[scalar-relativistic Hartree-Fock] an isolated pair of neutral Si and Xe atoms, lowest electronic state found, relative to the separate atoms (remark: not checked against measurements): potential energy of interaction with the atoms 0.25 Å apart = 7999.7 eV, potential energy of interaction with the atoms 0.3 Å apart = 5345.5 eV, potential energy of interaction with the atoms 0.35 Å apart = 3682.3 eV, potential energy of interaction with the atoms 0.4 Å apart = 2596.0 eV, potential energy of interaction with the atoms 0.45 Å apart = 1886.1 eV, potential energy of interaction with the atoms 0.5 Å apart = 1413.0 eV